DFT results

Formula & Symmetry & Case & Theory & Remark & Result \\
\hline
nitrogen outdiffusion at silicon-terminated tetragonal WSi$_2$(112) & - & the most weakly bound atom of an adsorbed layer of 9.7 N atoms/nm² (8 per cell), with the others left on the surface, from its most stable site 2.15 to 4.3 Å deep to that up to 2.15 Å deep & BEEF-vdW on rescaled rev-vdW-DF2 geometries & not checked against measurements; the layer reconstructs the surface, and other reconstructions may be lower & zero-point-exclusive overall barrier height 0.82 eV \\
rhombohedral Bi$_2$Te$_3$ & R-3m & Ni interstitial (Ni$_{i}$), in the growth that favours it most, with chemical potentials relative to the elements of -0.04 eV for Ni & r2SCAN+rVV10 with HSE06 band edges & a lower state may be missing; not checked against measurements & E$_f$(q = +2, E$_F$ = E$_{VBM}$) 0.30 eV; E$_f$(q = +1, E$_F$ = E$_{VBM}$) 0.51 eV; E$_f$(q = 0, E$_F$ = E$_{VBM}$) 0.96 eV; defect formation energy with E$_F$ halfway between the VBM and CBM 0.93 eV \\
wurtzite AlN & - & O interstitial (O$_{i}$), net spin 1 μB at charge -1 and 0 μB at charge -2, in a metastable form at charge -2 & HISS & one charge is never the lowest (negative U); one vibration describes it poorly; such values missed their lab check & S$_{HR}$ in charge state -1, from the geometry of charge state -2 36; effective phonon frequency ħΩ for charge state -1 in the -1/-2 configuration coordinate diagram 44 meV; S$_{HR}$ in charge state -2, from the geometry of charge state -1 39; effective phonon frequency ħΩ for charge state -2 in the -1/-2 configuration coordinate diagram 47 meV; PL band width W(0 K) for electron capture by the -1 state 0.67 eV; emission bandwidth at 0 K for hole capture by a center of charge -2 0.52 eV \\
(110) ZnF$_2$ with one additional ZnF$_2$ unit & - & ligand transfer F* + AlCl(CH3)2 → CH3* + AlFCl(CH3), which hands CH3 to the added Zn atom (originally bonded to 5 F), 1.65 nm² cell & r2SCAN+rVV10 & a surface atom is also pulled from its site & zero-point energy correction to the reaction energy, from separated reactants to separated products 0.01 eV \\
initially bare Si(100), with buckled dimers (p(2×2)), after adding 13.5 F per nm² & - & one impact of a neutral 25 eV H atom, incident along the normal, on a line that passes 0.72 Å from F 1.0 Å above the top and 1.81 Å from Si 0.2 Å below the top, slab at 0 K, depths below the host's highest atom, negative above it & r2SCAN molecular dynamics & one trajectory, not a mean & ΔE$_{pot}$(t = 0.1 fs) -0.01 eV; ΔE$_{pot}$(t = 1 fs) 0.03 eV; ΔE$_{pot}$(t = 2 fs) 0.34 eV; ΔE$_{pot}$(t = 2.9 fs) 1.30 eV; ΔE$_{pot}$(t = 3.8 fs) 2.71 eV; ΔE$_{pot}$(t = 4.8 fs) 1.38 eV \\
α-cristobalite SiO$_2$(101) surface with 4.9 single silanol groups per nm² & - & band of the bend of OH bonded to Si (mixed with the Si-O stretch of OH bonded to Si; motion of the slab's own bonds; the 2nd highest in wavenumber of 3 such; one mode per cell) at the reacting site after the step Hf-O-H* + ZnEt2 → Hf-O-ZnEt* + C2H6 (earlier: HfCl4 binds at O-H and loses Cl as HCl, then H2O replaces the grafted group's Cl with OH, releasing HCl (three times)), 1.6 nm² cell & rev-vdW-DF2 & such values missed their lab check in r2SCAN+rVV10; the product may have lower forms & harmonic vibrational frequency 1006 cm-1 \\
cubic Mo$_3$Al & Pm-3n & Re diffusion by exchange with a vacancy, on Mo's site, paired with a vacancy of Mo & r2SCAN & - & rhenium Bader net charge in the minimum-energy state -1.75 e; Re magnetic moment in the lowest-energy configuration 0 μB; ΔV$_{rel}$ (ground state) -5.5 Å3; d$_{min}$(Re-Mo) in the lowest-energy configuration 2.48 Å; d$_{min}$(Re-Al) in the lowest-energy configuration 2.72 Å \\
zinc-blende GaAs & F-43m & As on Ga's site next to interstitial H, net spin 1 μB at charge 0 and 0 μB at charge -1 & r2SCAN & one charge is never the lowest (negative U); such values missed their lab check & emission bandwidth at 0 K for hole capture by a center of charge -1 0.11 eV \\
Ir(111) surface carrying 3.9 adsorbed oxygen atoms per nm², with no termination before adsorption & - & reaction O(g) → O(surface), 0.76 nm² cell & RPBE//r2SCAN+rVV10 & r2SCAN+rVV10 missed its lab check & average reaction energy from zero to this coverage -4.29 eV \\
alpha-Al2O3 & R-3c & N on O's site next to Zn on Al's site, charge -1, spin 1/2, about C1 symmetry, nucleus: Al with 5 O at 1.87 to 1.98 Å and 1 N at 1.88 Å, 1.88 Å from the atom with the most spin & r2SCAN on HSE06 geometries & the isotropic part lacks core polarization & ²⁷Al isotropic hyperfine coupling constant -29.0 MHz; b(²⁷Al) = (A$_∥$ − A$_{iso}$)/2 1.08 MHz \\
reaction MoHCp(CO)3* → MoCp(CO)3* + H* on Mo(110) precovered with 9.1 NH per nm² & - & 1.75 nm² cell & harmonic transition-state theory on optB88-vdW//rev-vdW-DF2 & the same calculation in rev-vdW-DF2 missed its lab check on clean surfaces' barriers; the layer has a lower arrangement that the search missed; no saddle was found on the path; may be too fast, as any rise to the separated fragments isn't counted & log10 of the reactive sticking coefficient at 300 °C, neglecting site blocking by the layer 0.0 \\
a-In–Ga–Zn–O with cation ratio In:Ga:Zn = 3:1:2 & - & In atom (bonded to 5 O; to 6 O without the defect; 2.48 Å from the defect) at an O vacancy (charge +2; the missing O was bonded to 1 In, 2 Ga and 1 Zn; nearest metals Zn at 2.2 Å, Ga at 2.3 Å, Ga at 2.4 Å, In at 2.5 Å and Zn at 3.4 Å) & r2SCAN & such values missed their lab check, which had only other elements; a learned potential made the glass & QCC C_Q for In-115 174 MHz; electric field gradient asymmetry parameter 0.61 \\
uncoated NiAl(110) substrate & - & ordered monolayer of the phosphonic acid C10H6F17O3P (R-PO(OH)2 → RPO3* + H2, R = 1H,1H,2H,2H-perfluorodecyl) & BEEF-vdW on rev-vdW-DF2 geometries & not checked against measurements; a small difference, which magnifies errors & grafting energy per additional molecule between grafting densities of 2.47 and 2.89 nm⁻² (negative = favourable) -3.4 eV; grafting energy per additional molecule between grafting densities of 2.89 and 3.46 nm⁻² (negative = favourable) -2.8 eV \\
fluorinated β-Ga2O3(010), with 11.6 F per nm² & - & ligand transfer F* + SiCl2(CH3)2 → Cl* + SiFCl(CH3)2, which hands Cl to a top Ga atom (originally bonded to 3 F and 2 O), 1.37 nm² cell & RPBE//r2SCAN+rVV10 & r2SCAN+rVV10 missed its lab check on barriers; a more strongly bound state lies off this path; the ligand ends on another atom; the surface is metastable, as it has a lower form & overall barrier including desorption (largest rise from any state to a later one) 0.73 eV \\
Si$_{22}$C$_{22}$O$_{33}$H$_{66}$ model of organosilicate glass (SiCOH) with a methyl-to-silicon ratio of 1 & - & reaction Si-CH3 + H2S → Si-SH + CH4 of one molecule with one Si-CH3 bond, at one 1.85 Å bond picked for a low transition state, with the attacked Si bonded to 2 O and 2 C, and the leaving C to 3 H and 1 Si at angles of 111°, 111° and 113° to the bond & r2SCAN+rVV10 & barely checked against measurements; the glass is a bond-switching model; probably about 0.2 eV too low, to judge by coupled cluster on molecules & E(TS) − E(free molecule) − E(empty glass) 1.82 eV; transition-state energy above the molecule's lowest state beside the bond 2.18 eV \\
cubic Ga$_7$AlAs$_8$ & F-43m & Ru replacing Ga (Ru$_{Ga}$), an ordered alloy, on the 4a site with 4 As neighbours at a mean 2.46 Å & DD-RSH-CAM & - & nearest-neighbour Ru–As distance, charge state +1 2.35 Å; Ru displacement from the ideal lattice site, charge state +1 0.06 Å; nearest-neighbour Ru–As distance, charge state 0 2.36 Å; Ru displacement from the ideal lattice site, charge state 0 0.03 Å; nearest-neighbour Ru–As distance, charge state -1 2.35 Å; Ru displacement from the ideal lattice site, charge state -1 0.19 Å \\
molybdenum on the aluminum site near the interface of a-Al$_2$O$_3$ on a-InGa$_3$Zn$_2$O$_8$ & - & 0.0 Å into the amorphous InGa3Zn2O8 from interface 1, at a site bonded to 5 O & HSE06 & one site in one model; shallow levels aren't counted & stable charge state at the a-InGa$_3$Zn$_2$O$_8$ VBM 3 e; q(E$_F$ = E$_{CBM}$), a-InGa$_3$Zn$_2$O$_8$ 1 e \\
the intermediate in the aqueous cleavage of the Si-O bond of Si(CH=CH2)(CH3)2-OSiH3 (a cluster model of a silylated oxide or low-k film) by OH⁻ & - & 3 further explicit waters, etchant at 1 mol/L, associative path; at this point: adduct & ωB97M-V/SMD//B3LYP-D4 & - & Wiberg index of the scissile Si–O bond to the leaving group 0.38; IAO partial charge of the central Si 1.50 e; IAO-derived partial atomic charge on the O being displaced -1.02 e \\
Sb$_2$Te$_3$ & - & recoil event initiated on the tellurium sublattice, tetradymite structure, bonded to 6 Sb, 140-atom cell at 0 K, at r2SCAN+rVV10's lattice, kicked along [0.07 -1 0.93 0.13], 47° from pointing at a bonded neighbour, on a line that passes 1.9 Å from the Te atom 4.0 Å ahead, one trajectory after a recoil of 13.1 eV & r2SCAN molecular dynamics & - & displacement of the primary knock-on atom from its lattice site at 80.19 fs 2.76 Å; displacement of the primary knock-on atom from its lattice site at 120 fs 3.23 Å; displacement of the primary knock-on atom from its lattice site at 176.9 fs 3.27 Å; displacement of the primary knock-on atom from its lattice site at 266.9 fs 3.53 Å; displacement of the primary knock-on atom from its lattice site at 394.4 fs 3.43 Å; displacement of the primary knock-on atom from its lattice site at 589.4 fs 3.92 Å \\
nitrided SiO$_2$ on the (0001) and (000-1) faces of 4H-SiC & - & Si atom (bonded to 2 N at 1.78 to 1.82 Å and 2 C at 1.92 to 1.95 Å; 2.5 Å from the defect's centre; 1.3 Å into the 4H-SiC from the interface at the C face (000-1) of 4H-SiC) at an O vacancy (charge 0; 0.6 Å into the amorphous SiO2 from the interface at the C face (000-1) of 4H-SiC) in a stack & HSE06 & one small model of the interface; a lower structure may be missing & Si IAO charge (ground state) 1.25 e \\
amorphous In-Ga-O with In:Ga = 3:1 & - & O atom (bonded to 2 In and 1 Ga; to 3 In and 1 Ga without the defect; 2.79 Å from the defect) at an O vacancy holding two H (charge 0; as two H on metals; the missing O was bonded to 2 In and 2 Ga; nearest metals Ga at 1.8 Å, In at 2.3 Å, Ga at 2.5 Å, In at 2.6 Å and Ga at 3.5 Å) & r2SCAN & such values missed their lab check; a learned potential made the glass & ¹⁷O QCC (C_Q) 4.99 MHz; electric field gradient asymmetry parameter 0.46 \\
the gas-phase abstraction SiH(N(CH3)2)3 + O → SiH(N(CH2)(CH3))(N(CH3)2)2 + OH & - & - & PBE0-D3(BJ)//ωB97X-D3(BJ) & the same calculation in ωB97M-V missed its lab check on activation energies & transition-state enthalpy relative to the separated reactants at 298 K for the triplet pathway -20.5 kJ mol⁻¹ \\
T-phase (P42/nmc) Hf$_{0.5}$Zr$_{0.5}$O$_2$ (101) film with 5 layers of metal ions and vacuum on both sides & - & indexed on a 3.6 × 3.6 × 5.2 Å cell, Hf and Zr in alternate planes, with 2 H2O taken up on each face per 45 Å² cell & r2SCAN on r2SCAN+rVV10 geometries & the same calculation in r2SCAN+rVV10 missed its lab check; it may have no barrier to the lower form; only metastable & surface energy σ (mean of both faces, relative to the crystal and free H2O at 0 K) 0.26 J/m² \\
bulk GaF3 & R-3c & etch reaction GaF3(s) + 3 Hacnac(g) → Ga(acnac)3(g) + 3 HF(g) (acnac = 4-iminopent-2-en-2-olate) & r2SCAN+rVV10 & - & ΔE$_{overall}$ per atom removed 2.12 eV \\